First-principles data

| crystal | symmetry | case | theory | remark | result | experiment |
|---|---|---|---|---|---|---|
| Pb3C2Ge | P3m1 | -0.75% biaxial strain in the (0001) plane | PBE | - | DOS near EF (about ±0.2 eV) 0.252 states/eV per atom; strain energy per atom 1.180 meV atom⁻¹; average in-plane stress (tensile positive) -0.694 GPa | - |
| titanium chromium nitride TiCrN | P3m1 | - | PBE | doubtful: the average over energy may be far from the value at the Fermi level itself, and can even change the other way | DOS near EF (about ±0.2 eV) 0.456 states/eV per atom | - |
| rocksalt silicon carbide | - | - | WC | - | DOS near EF (about ±0.2 eV) 0.160 states/eV per atom; ⟨vF⟩ 5.039 10⁵ m/s; Hill shear modulus 211.9 GPa; modulus of elasticity (Hill average) 493.1 GPa | SiC (α, P63mc): shear modulus = 197 GPa, Young's modulus = 420 GPa (ceramic, pressureless sintered, about 96-99% dense, with sintering additives) |
| barium zirconium telluride BaZrTe6 | Amm2 | +3% equibiaxial strain in (001) | PBE+D3(BJ) | - | DOS near EF (about ±0.2 eV) 0.487 states/eV per atom; strain energy per atom 21.03 meV atom⁻¹; average in-plane stress (tensile positive) 3.285 GPa | - |
| body-centered cubic titanium | - | - | BLYP | - | DOS near EF (about ±0.2 eV) 2.371 states/eV per atom; ⟨vF⟩ 2.917 10⁵ m/s | - |
| L12 Ni3Fe | - | - | PBEsol | - | DOS near EF (about ±0.2 eV) 0.710 states/eV per atom; ⟨vF⟩ 3.388 10⁵ m/s; spin polarization near the Fermi level -58.72 %; max. atomic spin moment ms 2.863 μ_B | ordered moment = 3 μB (for Fe, ordered alloy, approximate value, neutron scattering) |
| intermetallic RuCoNi | Cm | +2.4% equibiaxial strain in (100), other strain components zero | PBEsol | - | DOS near EF (about ±0.2 eV) 1.387 states/eV per atom; spin polarization near the Fermi level -15.37 %; max. atomic spin moment ms 1.498 μ_B; strain energy per atom 21.73 meV atom⁻¹; average in-plane stress (tensile positive) 12.08 GPa | - |
| intermetallic Ru3Ir | Pmm2 | +1.5% equibiaxial strain in (010), other strain components zero | r2SCAN | - | DOS near EF (about ±0.2 eV) 0.817 states/eV per atom; ⟨vF⟩ 5.782 10⁵ m/s; strain energy per atom 15.01 meV atom⁻¹; average in-plane stress (tensile positive) 11.45 GPa | - |
| tantalum titanium sulfide TaTiS4 | P-6m2 | - | PBE | - | DOS near EF (about ±0.2 eV) 0.466 states/eV per atom | - |
| Ti2MoReSeS7 | - | 2D sheet | PBE | - | DOS near EF (about ±0.2 eV) 0.247 states/eV per atom | - |
| intermetallic CaNi5 | P6/mmm | - | r2SCAN+rVV10 | - | DOS near EF (about ±0.2 eV) 0.885 states/eV per atom; spin polarization near the Fermi level -69.08 %; max. atomic spin moment ms 0.575 μ_B | - |
| ZnRuP2 | R3m | +0.8% biaxial strain in the (0001) plane | PBEsol | - | DOS near EF (about ±0.2 eV) 0.740 states/eV per atom; ⟨vF⟩ 3.636 10⁵ m/s; strain energy per atom 1.245 meV atom⁻¹; average in-plane stress (tensile positive) 1.292 GPa | - |
| ordered Sn0.5Ge0.5Se2 | P2/m | -3% equibiaxial strain in (100) | LDA | doubtful | DOS near EF (about ±0.2 eV) 0.216 states/eV per atom; strain energy per atom 15.47 meV atom⁻¹ | - |
| ReSTe | R3m | - | rVV10 | - | DOS near EF (about ±0.2 eV) 0.872 states/eV per atom; ⟨vF⟩ 2.649 10⁵ m/s; Hill shear modulus 16.57 GPa; modulus of elasticity (Hill average) 44.37 GPa; elastic stiffness constant C11 102.0 GPa; elastic stiffness constant C12 23.27 GPa | - |
| intermetallic PtNi3 | Cmmm | - | PW91 | - | DOS near EF (about ±0.2 eV) 1.559 states/eV per atom; ⟨vF⟩ 2.477 10⁵ m/s; spin polarization near the Fermi level -70.28 %; max. atomic spin moment ms 0.747 μ_B | - |
| intermetallic CoAlCu2 | P4mm | - | vdW-DF-C09 | - | DOS near EF (about ±0.2 eV) 0.528 states/eV per atom; ⟨vF⟩ 3.490 10⁵ m/s; spin polarization near the Fermi level 7.56 %; max. atomic spin moment ms 0.171 μ_B | - |